Calculated properties

Task: estimate the r²SCANh result for Cs4ZnAsP (R3m).
Answer: E_mix (ref. Cs4ZnAs2 and Cs4ZnP2, both R-3m) 0.640 meV/atom